First-principles data

Compound & Case & Theory & Remark & Result \\
\hline
bare (0001) face of ruthenium & reaction Hf(NMe2)4 → Hf(NMe2)3* + NMe2* (Hf(NMe2)4 = tetrakis(dimethylamido)hafnium) at a full inhibitor layer of 1,3-diisopropylimidazol-2-ylidene (bound by IiPr → C9H15N2* + ½ H2; 1.9 per nm²), 10 Pa gas pressure, 1.57 nm² cell & transition-state theory on optB88-vdW//r2SCAN+rVV10 & not checked against measurements; from a constrained structure, not a true saddle; with estimated vibrations & common logarithm of the forward reaction rate coefficient (per second, from the adsorbed state) at 250 °C -39.6 \\
bare (111) face of copper & reaction [C5H7O2]* + Ru(PhEt)(Et-chd) → [C5H7O2]Ru(PhEt)* + Et-chd (Ru(PhEt)(Et-chd) = (1-ethyl-1,4-cyclohexadiene)(ethylbenzene)ruthenium) at a full inhibitor layer of acetylacetone (enol) (bound by Hacac → C5H7O2* + ½ H2; 2.7 per nm²), 10 Pa gas pressure, 1.48 nm² cell & transition-state theory on r2SCAN+rVV10 & not checked against measurements; from a constrained structure, not a true saddle; the true top may be higher; with estimated vibrations & log10 of the site-normalized net reaction rate in s⁻¹ at 150 °C, with competing channels neglected -13.4; log10 of the site-normalized net reaction rate in s⁻¹ at 250 °C, with competing channels neglected -10.7; log10 of the site-normalized net reaction rate in s⁻¹ at 350 °C, with competing channels neglected -8.9 \\
hydroxylated α-cristobalite SiO$_2$(101) (4.9 single silanols/nm²) & reaction O-H* + HfCp(NMe2)3 → O-Hf(C5H5)(NMe2)2* + HNMe2 (HfCp(NMe2)3 = (cyclopentadienyl)tris(dimethylamido)hafnium), 10 Pa gas pressure, 1.63 nm² cell & transition-state theory on HSE06-D3(BJ)//r2SCAN+rVV10 & r2SCAN+rVV10 missed its lab check on sticking probabilities; a lower path may exist & log10 of the site-normalized net reaction rate in s⁻¹ at 150 °C, with competing channels neglected 4.1; log10 of the site-normalized net reaction rate in s⁻¹ at 250 °C, with competing channels neglected 4.1; log10 of the site-normalized net reaction rate in s⁻¹ at 350 °C, with competing channels neglected 4.0; log10 of the site-normalized net reaction rate in s⁻¹ at 450 °C, with competing channels neglected 3.8 \\
OH-terminated wz-CoO(0001), 5.7 bridge-bonded OH per nm², a model for cobalt's native oxide & HfCl4 adsorbed on a full inhibitor layer of 3-hexyne (bound by hexyne + H* → C6H11*; 2.8 per nm²), supercell area of 1.40 nm² & transition-state theory on HSE06-D3(BJ)//r2SCAN+rVV10 & not checked against measurements; with estimated vibrations & base-10 logarithm of the rate constant for desorption of the intact molecule in s⁻¹ at 150 °C 12.6 \\
clean C54-TiSi$_2$(001) & reaction Hf(MeCp)2Me(OMe) → Hf(MeCp)2(OMe)* + Me* (Hf(MeCp)2Me(OMe) = methoxo(methyl)bis(methylcyclopentadienyl)hafnium), 10 Pa gas pressure, 1.57 nm² cell & transition-state theory on rev-vdW-DF2//r2SCAN+rVV10 & this method missed its lab check on sticking probabilities; a lower, reacted state exists; the saddle may be that of another motion; the slab has a lower form; with estimated vibrations & common logarithm of the forward reaction rate coefficient (per second, from the adsorbed state) at 250 °C 9.8 \\
bare W(110) & reaction MoOF4 → MoF4* + O* at a full inhibitor layer of butanethiol (bound by BuSH → C4H9S* + ½ H2; 6.1 per nm²), less one molecule per cell,, 1.48 nm² cell, gas at 10 Pa & transition-state theory on optB88-vdW//r2SCAN+rVV10 & not checked against measurements; from a constrained structure, not a true saddle; the adsorbed precursor is ionized, so this holds only at about one per cell; the rate leaves out the wait in a deeper state, so may be far too fast; the reference layer relaxed to a lower form; the top may be a constrained point on the way into the layer; with estimated vibrations & log10 of the site-normalized net reaction rate in s⁻¹ at 250 °C, with competing channels neglected 4.2; log10 of the site-normalized net reaction rate in s⁻¹ at 400 °C, with competing channels neglected 4.2; log10 of the site-normalized net reaction rate in s⁻¹ at 550 °C, with competing channels neglected 4.1 \\
pristine TiN(100) & reaction Mo(cht)(CO)3 → Mo(cht)(CO)2* + CO* (Mo(cht)(CO)3 = tricarbonyl(cycloheptatriene)molybdenum) at a full inhibitor layer of 3-hexyne (bound by hexyne → C6H9* + ½ H2; 2.8 per nm²), supercell area of 1.78 nm² & optB88-vdW//r2SCAN+rVV10 & not checked against measurements; from a constrained structure, not a true saddle & TS energy relative to separated reactants 1.24 eV; energy barrier with respect to the adsorbed state 2.02 eV; transition-state destabilization by the inhibitor (positive if raised), inhibited minus uninhibited surface at their respective best sites 2.08 eV \\
amorphous WO3 with 4.1 OH per nm² (a model of tungsten's native oxide) & reaction O-H* + Ru(EtCp)2 → O-Ru(EtCp)* + EtCpH (Ru(EtCp)2 = bis(ethylcyclopentadienyl)ruthenium) at a full inhibitor layer of 3-hexyne (bound by hexyne + H* → C6H11*; 2.7 per nm²), less one molecule per cell,, 1.46 nm² cell & optB88-vdW//r2SCAN+rVV10 & not checked against measurements; from a constrained structure, not a true saddle; one patch of a glass that a learned potential made & TS energy relative to separated reactants 0.77 eV; energy barrier with respect to the adsorbed state 2.02 eV; transition-state destabilization by the inhibitor (positive if raised), inhibited minus uninhibited surface at their respective best sites 1.15 eV \\
disordered RuO2 layer on Ru(0001), with 3.8 OH per nm² (a model of ruthenium's native oxide) & reaction O-H* + MoO2Br2 → O-MoOBr2(OH)*, 1.57 nm² cell & RPBE//r2SCAN+rVV10 & r2SCAN+rVV10 missed its lab check on barriers; a structure isn't fully relaxed; includes a change of the surface's moments; its electronic state is in doubt; one patch of a glass that a learned potential made; other bonds change too; the adsorbed molecule has a nearly broken bond & energy barrier with respect to the adsorbed state 1.47 eV \\
pristine NiAl(110) & reaction HfCp(NMe2)3 → Hf(C5H5)(NMe2)2* + NMe2* (HfCp(NMe2)3 = (cyclopentadienyl)tris(dimethylamido)hafnium), supercell area of 0.92 nm² & r2SCAN+rVV10 & this method missed its lab check on barriers; crowded by its periodic images; the saddle may be that of another motion & energy barrier with respect to the adsorbed state 0.58 eV; TS energy relative to separated reactants -0.88 eV \\
NH$_2$/NH-terminated amorphous Si$_3$N$_4$ (4.3 NH$_2$/nm², 4.3 NH/nm²) & reaction N-H* + MoCp2H2 → N-MoH2(C5H5)* + CpH (MoCp2H2 = bis(cyclopentadienyl)dihydridomolybdenum) at a full inhibitor layer of acetic acid (bound by AcOH + NH2* → C2H3O2* + NH3; 4.3 per nm²), less one molecule per cell,, supercell area of 1.16 nm² & r2SCAN+rVV10 & one patch of a glass that a learned potential made; the slab has a lower form & transition-state H–C distance (reacting atoms) 1.33 angstrom; transition-state Mo–N distance (reacting atoms) 2.33 angstrom; transition-state N–H distance (reacting atoms) 1.36 angstrom; reacting Mo-C distance at the transition state, shortest of 5 2.22 angstrom; TS Mo–C distance (reacting, longest of 5) 3.11 angstrom \\
bare (110) face of molybdenum & AlCl3 adsorbed, supercell area of 1.12 nm² & transition-state theory on rev-vdW-DF2//r2SCAN+rVV10 & this method missed its lab check on desorption & Arrhenius desorption activation energy of the intact molecule at 250 °C 2.57 eV; base-10 logarithm of the rate constant for desorption of the intact molecule in s⁻¹ at 150 °C -14.3; base-10 logarithm of the rate constant for desorption of the intact molecule in s⁻¹ at 250 °C -8.4; base-10 logarithm of the rate constant for desorption of the intact molecule in s⁻¹ at 350 °C -4.5; base-10 logarithm of the rate constant for desorption of the intact molecule in s⁻¹ at 450 °C -1.7 \\